{"formula": "monoclinic BiV5O10", "sg": "C2/m", "xc": "r²SCAN+U shifted to the HSE06 gap", "static refractive index n(0)": 3.10, "optical dielectric constant": 9.59, "refractive index n (λ = 589 nm)": 2.71, "zero-frequency electronic birefringence Δn(0)": 0.211, "optical anisotropy Δn (589 nm)": 1.268, "lowest photon energy with direct absorption coefficient α_dir ≥ 1 μm⁻¹ [eV]": 0.97}
{"formula": "cubic Ba4Cu3SnO9", "sg": "Pm-3n", "xc": "r²SCAN", "θCW [K]": -288}
{"formula": "hexagonal AcHSe", "sg": "P63/mmc", "xc": "r²SCAN", "average Bader volume of Ac [Å3]": 24.0, "average Bader volume of H [Å3]": 9.6, "average Bader volume of Se [Å3]": 32.8}
{"formula": "Ac3CoMn2O9", "sg": "P-3m1", "xc": "r²SCAN+U", "local magnetic moment on Co [Bohr magnetons]": 2.41, "local magnetic moment on Mn [Bohr magnetons]": 3.21}